Simulation summary

WGeSi (space group I4mm), (100) surface, 4.9 Å film by PBE → density of states within about 0.2 eV of the Fermi level 0.506 states/eV per atom